According to GGA-PBEsol, In4AlGaN6 (space group Pc) (superlattice period 2 + 2) has an average distance d_avg from Ga to the 4 nearest atoms of 2.032 angstrom and an average distance d_avg from Al to the 4 nearest atoms of 1.969 angstrom.
At the DFT-LDA level, InGaAl2P4 (space group Pm) (superlattice period 2 + 2) shows an average distance d_avg from Ga to the 4 nearest atoms of 2.372 angstrom and an average distance d_avg from In to the 4 nearest atoms of 2.490 angstrom.
According to GGA-PBEsol, Al2Ga2P2AsSb (space group Cm) (superlattice period 2 + 2) has an average distance d_avg from Ga to the 4 nearest atoms of 2.474 angstrom and an average distance d_avg from Al to the 4 nearest atoms of 2.449 angstrom.
According to GGA-PBEsol, In2AlGaAs4 (space group Pm) (1 + 1 superlattice) has an average distance d_avg from Ga to the 4 nearest atoms of 2.467 angstrom and an average distance d_avg from Al to the 4 nearest atoms of 2.465 angstrom.
According to GGA-PBE, InGaN2 (space group Cm) has an average distance d_avg from Ga to the 4 nearest atoms of 2.006 angstrom.
At the GGA-PBE level, Al3Ga3As2Sb4 (space group Pm) (superlattice period 1 + 1) shows an average distance d_avg from Ga to the 4 nearest atoms of 2.633 angstrom and an average distance d_avg from Al to the 4 nearest atoms of 2.629 angstrom.
According to GGA-PBEsol, In2AlGaAs2Bi2 (space group Pmm2) (superlattice period 1 + 1) has an average distance d_avg from Ga to the 4 nearest atoms of 2.625 angstrom.
According to GGA-PBEsol, In2AlGaAs2P2 (space group Pmm2) (superlattice period 2 + 2) has an average distance d_avg from Ga to the 4 nearest atoms of 2.432 angstrom.
At the GGA-PBEsol level, AlGaPAs (space group Pmm2) (3 + 3 superlattice) shows an average distance d_avg from Ga to the 4 nearest atoms of 2.406 angstrom.
According to r²SCAN, In3Ga3P2As2Sb2 (space group Pmn21) (superlattice period 2 + 2) has an average distance d_avg from Ga to the 4 nearest atoms of 2.513 angstrom.
According to GGA-PBE, LaPd2GaSb (space group Pma2) (superlattice period 2 + 2) has an average distance d_avg from Ga to the 4 nearest atoms of 2.547 angstrom.
According to GGA-PBE, AlGaAsSb (space group Pm) (2 + 2 superlattice) has an average distance d_avg from Ga to the 4 nearest atoms of 2.597 angstrom and an average distance d_avg from Al to the 4 nearest atoms of 2.595 angstrom.